Simulation summary

At the DFT-HSE06 level, Sn2TiO6 in P42/mnm shows a magnetic moment of 0.0 μB per atom.
According to DFT-r2SCAN, Al2BeS4 in Fd-3m has a magnetic moment of 0.0 μB per atom.
At the DFT-r2SCAN level, Cu3TeSe2 in Imm2 shows a magnetic moment of 0.0 μB per atom.
At the DFT-r2SCAN level, Zn4GeAs4 in P1 shows a magnetic moment of 0.0 μB per atom.
According to r2SCAN+rVV10, Sn2BaTlO6 in Fm-3m has a magnetic moment of 0.0 μB per atom.
According to DFT-PBEsol, ZnLa2SiO6 in P-1 has a magnetic moment of 0.0 μB per atom.
At the DFT-r2SCAN level, Sn2TeS in Pmn21 shows a magnetic moment of 0.0 μB per atom.
At the r2SCANh level, ZnAlON in Pca21 shows a magnetic moment of 0.0 μB per atom.
At the DFT-r2SCAN level, ordered Ge0.25Si0.75 in I-42d shows a magnetic moment of 0.0 μB per atom.
According to DFT-r2SCAN, WYBaKO6 in F-43m has a magnetic moment of 0.0 μB per atom.
According to DFT-HSE06, VCu2KO4 in Pmn21 has a magnetic moment of 0.0 μB per atom.
According to DFT-r2SCAN, Tl2CuMgScTe4 in R3m has a magnetic moment of 0.0 μB per atom.
At the DFT-r2SCAN level, SnHgCs2Se2S2 in C2/c shows a magnetic moment of 0.0 μB per atom.
At the DFT-HSE06 level, Ge7Se in P2/m shows a magnetic moment of 0.0 μB per atom.
At the r2SCAN+rVV10 level, Ga2Zn3Te4 in Pmm2 shows a magnetic moment of 0.0 μB per atom.
At the DFT-r2SCAN level, Al4CuW2Si in Pmm2 shows a magnetic moment of 0.0 μB per atom.